DFT results

ωB97M-V//ωB97X-D3(BJ) predicts that gaseous ReCl5 (name: rhenium pentachloride) (remark: not checked against measurements; far from the other functionals) has an IP_vert of 9.69 eV and a VDE of the anion of 4.66 eV.
ωB97M-V//ωB97X-D3(BJ) gives gaseous ZnCl(OSiH3) (name: chloro(siloxo)zinc) (remark: not checked against measurements) an IP_vert of 10.89 eV, an adiabatic IE of 10.34 eV, a VEA of 0.11 eV, an EA_ad of 1.02 eV and a VDE of the anion of 2.47 eV.
ωB97M-V//ωB97X-D3(BJ) gives gaseous COS (name: carbonyl sulfide) an IP_vert of 11.21 eV and an adiabatic IE of 11.07 eV.
PBE0-D3(BJ)//ωB97X-D3(BJ) gives gaseous HCOF (name: formyl fluoride) an IP_vert of 12.50 eV and an adiabatic IE of 12.11 eV.
r2SCAN-D4//ωB97X-D3(BJ) gives gaseous Y(OH)3 (name: trihydroxoyttrium) (remark: not checked against measurements) an IP_vert of 9.50 eV and an adiabatic IE of 9.26 eV.
r2SCAN-D4//ωB97X-D3(BJ) predicts that gaseous ZrCl2I (name: dichloroiodozirconium) has an IP_vert of 7.77 eV.
ωB97M-V//ωB97X-D3(BJ) predicts that gaseous LaCp3 (name: tris(cyclopentadienyl)lanthanum) (remark: not checked against measurements; far from the other functionals) has an IP_vert of 7.68 eV.
PBE0-D3(BJ)//ωB97X-D3(BJ) predicts that gaseous CF3SO3H (name: trifluoromethanesulfonic acid) has an IP_vert of 12.37 eV and an adiabatic IE of 11.25 eV.
ωB97M-V//ωB97X-D3(BJ) gives gaseous Ta(SH)3 (name: tris(sulfanyl)tantalum) (remark: not checked against measurements; a ground state's spin is unsure; the neutral has a lower form) an IP_vert of 7.77 eV, an adiabatic IE of 7.14 eV, a VEA of 1.00 eV and an EA (adiabatic, to the rearranged anion) of 3.32 eV.
r2SCAN-D4//ωB97X-D3(BJ) gives gaseous TaEtCl2 (name: dichloro(ethyl)tantalum) (remark: not checked against measurements; a ground state's spin is unsure) an IP_vert of 7.27 eV, a first adiabatic ionization energy (cation relaxes to a rearranged structure) of 6.54 eV, a VEA of 0.86 eV, an EA_ad of 0.97 eV and a VDE of the anion of 1.14 eV.
r2SCAN-D4//ωB97X-D3(BJ) predicts that gaseous TaHCl4 (name: tetrachlorohydridotantalum) (remark: not checked against measurements) has an IP_vert of 10.33 eV, an adiabatic IE of 9.35 eV, a VEA of 1.63 eV, an EA_ad of 1.97 eV and a VDE of the anion of 2.41 eV.
B2GP-PLYP-D3(BJ)//ωB97X-D3(BJ) gives gaseous TiCl2(OH)2 (name: dichlorodihydroxotitanium) (remark: not checked against measurements) an IP_vert of 11.17 eV, an adiabatic IE of 10.52 eV, a VEA of 0.95 eV, an EA_ad of 1.71 eV and a VDE of the anion of 2.32 eV.
PBE0-D3(BJ)//ωB97X-D3(BJ) predicts that gaseous FeBr(CO)4 (name: bromotetracarbonyliron) (remark: not checked against measurements) has an IP_vert of 8.36 eV.
r2SCAN-D4//ωB97X-D3(BJ) predicts that gaseous SnF(NH2)3 (name: triamidofluorotin) (remark: not checked against measurements) has an IP_vert of 9.32 eV, an adiabatic IE of 8.76 eV, an EA_ad of 0.70 eV and a VDE of the anion of 1.96 eV.
B2GP-PLYP-D3(BJ)//ωB97X-D3(BJ) predicts that gaseous BH2(CF3) (name: (trifluoromethyl)borane) has an IP_vert of 13.00 eV and an adiabatic IE of 11.57 eV.
PBE0-D3(BJ)//ωB97X-D3(BJ) gives gaseous SiF3Br (name: bromotrifluorosilane) an IP_vert of 12.04 eV and an adiabatic IE of 11.49 eV.